Calculated properties

HSE06 predicts that a V_O center in monoclinic zirconium(IV) oxide (charge -1, spin 1/2, on the O site with 4 Zr at a mean 2.21 Å, about C1 symmetry, nucleus: Zr with 6 O at 2.07 to 2.26 Å, 3.43 Å from the atom with the most spin) (remark: hardly checked against measurements for such a metal; much of the isotropic part may be the PAW potential's error; the isotropic part is numerically unsure by about 3 MHz; the orbital term is left out, and may be large; the isotropic part lacks core polarization) has a ⁹¹Zr principal hyperfine coupling constant of smallest magnitude of -11.6 MHz, an A(⁹¹Zr) principal value (middle in magnitude) of -14.5 MHz and a largest-magnitude principal value of the ⁹¹Zr hyperfine tensor of -26.9 MHz.